Simulation summary

Within rev-vdW-DF2, the reaction Al(CH3)2Cl* → Al(CH3)2* + Cl* on Al-terminated θ-CuAl2(001) precovered with 6.8 CH3 per nm² (lateral cell area: 1.46 nm²) (remark: this method missed its lab check on clean surfaces' barriers; the surface itself rearranges; the layer rearranges into a higher form than its reference, and a lower one may exist; the saddle is mainly another motion than the bond's breaking; it binds differently on the clean surface) is found to have a ΔE<sub>TS</sub> relative to the clean surface (gas-phase reference for both) of 1.29 eV. Within r²SCAN+rVV10, the reaction MoF6 → MoF5* + F* at a full inhibitor layer of bis(dimethylamino)dimethylsilane (bound by SiMe2(NMe2)2 + H* → SiC4H12N* + C2H7N; 2.1 per nm²), less one molecule per cell, on amorphous SiO<sub>2</sub> surface with an OH density of 4.1 nm⁻² (slab cell with a surface area of 1.45 nm²) (remark: not checked against measurements; a product has no bond to the surface, and might desorb; one patch of a glass that a learned potential made; the reference layer relaxed to a lower form; the slab has a lower form) is found to have a reaction energy with the products still adsorbed, referenced to the separated reactants of -0.78 eV. Within CCSD(T)//ωB97X-D3(BJ), the production of OH⁻ plus RhF<sub>2</sub> by dissociative attachment of a free electron to vapor-phase RhF<sub>2</sub>(OH) (remark: not checked against measurements) is found to have a thermochemical reaction threshold ΔE(0 K) of 0.27 eV. A Ga atom (bonded to 4 O; 2.37 Å from the defect) at an O vacancy holding two H (charge +2; as one H on metal and a hydroxyl; the missing O was bonded to 2 In, 1 Ga and 1 Zn; nearest metals In at 1.6 Å, Ga at 2.4 Å, In at 2.5 Å, Zn at 2.8 Å and In at 3.7 Å) in amorphous indium gallium zinc oxide with an atomic ratio of In:Ga:Zn = 4:1:1 was studied in DFT-r2SCAN (remark: such values missed their lab check; a learned potential made the glass), where its ⁷¹Ga quadrupole coupling constant (C_Q) equals 13.9 MHz and its electric field gradient asymmetry parameter equals 0.88. Within DFT-r2SCAN, a Si dangling bond (backed by two O and one Si) near the interface of SiO2 on Si(001) (model 2) (0.9 Å into the amorphous SiO2 from interface 1, total charge 0, reaction: Si• + H2 → Si-H + H) (remark: one path at one site in one model; the end is hardly a minimum; the same calculation in HSE06 missed its lab check) is found to have an energy change from the isolated neutral dangling bond and gaseous H<sub>2</sub> to the final state of 0.84 eV. A Hf atom (bonded to 7 O at 2.09 to 2.23 Å and 1 N at 2.66 Å; 2.6 Å into the amorphous HfO2 from the electrode's outer plane) in a stack of TiN(001)/a-HfO<sub>2</sub>/TiN(001) (+5.2 O/nm²) was studied in r²SCAN ΔSCF (remark: atoms' shifts narrowly missed their lab check; one small model of the interface; the stack has a lower, rebuilt form; the shift's zero is unsure by a few tenths of an eV; the frozen core made Hf's shifts 21% too large in test molecules), where its Hf 4f peak shift toward higher binding energy from the average position in a-HfO<sub>2</sub> at 3 to 5.5 Å from the metal surface equals -0.08 eV. Within HSE06-D3(BJ)//r²SCAN+rVV10, the reaction AsH2C(CH3)3(g) → AsHC(CH3)3* + H* (dissociative adsorption) at facing atoms of two dimer rows (bare Si and bare Si) on (2×1) reconstruction of clean Si(001) (lateral cell size 2.36 nm²) (remark: not checked against measurements) is found to have an energy change on reactant adsorption (adsorbed minus separated) of -1.76 eV. An O atom (bonded to 2 In and 1 Ga; 3.43 Å from the defect) at interstitial H (charge +1; as a hydroxyl; nearest metals In at 2.7 Å, In at 2.7 Å, In at 2.9 Å, Ga at 2.9 Å and In at 3.0 Å) in amorphous In-Ga oxide (In:Ga = 1:1) was studied in HSE06 on r²SCAN geometries (remark: such values missed their lab check; a learned potential made the glass), where its ¹⁷O quadrupole coupling C_Q (eQV_zz/h) equals 4.82 MHz. the reaction W(CH3)5* → W(CH3)4* + CH3* on Si-terminated tetragonal WSi2(112) was studied in optB88-vdW//rev-vdW-DF2 (remark: this method puts whole depositions too far uphill), where its reaction energy at infinite separation of the adsorbed species equals -2.19 eV. The removal of one surface atom as InCl(g) on initially clean InP(110) after adsorption of 2.7 Cl atoms per nm² (A = 1.47 nm² per surface cell) was studied in r²SCAN+rVV10 (remark: not checked against measurements; a rebuilt layer, which a real surface needn't reach; an upper bound), where its E<sub>rem</sub>, lowest value among the sites found, any ligands sourced from the surface equals 2.60 eV. Within RPBE ΔSCF on r²SCAN+rVV10 geometries, a C atom (bonded to H, 2 C and Ru; C-C 1.43 to 1.51 Å, C-Ru 2.22 Å; one of 2 alike) of gaseous tricarbonyl(1,3-cyclohexadiene)ruthenium (Ru(chd)(CO)3) (isolated molecule) (remark: its lab check passed, but lacked some of these elements) is found to have a C 1s BE (vs. E<sub>vac</sub>, one-point calibration to experiment) of 290.06 eV and a carbon 1s core-electron binding energy shift (ΔCEBE) from C bonded to 4 H in gaseous CH<sub>4</sub> of -0.78 eV. Within DFT-r2SCAN, an In atom (neighbours O at 2.00, 2.05, 2.08 and 2.10 Å; nearest metal Ga at 3.39 Å; 3.41 Å from the defect) at interstitial H (charge 0; as H on metal; nearest metals Zn at 1.7 Å, Ga at 3.0 Å, Zn at 3.4 Å, In at 3.4 Å and In at 3.5 Å) in amorphous In-Ga-Zn oxide (In:Ga:Zn = 2:1:2) (remark: a learned potential made the glass; the structure isn't a minimum in HSE06; this method's Ga and In couplings were 30 to 70% too small in two measured radicals; the isotropic part lacks core polarization; this form is never the stable one in HSE06) is found to have an isotropic ¹¹⁵In HFCC of -25.3 MHz, a ¹¹⁵In hyperfine coupling tensor principal component (smallest in magnitude) of -24.4 MHz, an intermediate-magnitude principal value of the ¹¹⁵In hyperfine tensor of -25.3 MHz and a ¹¹⁵In hyperfine interaction along the principal axis of strongest coupling of -26.2 MHz.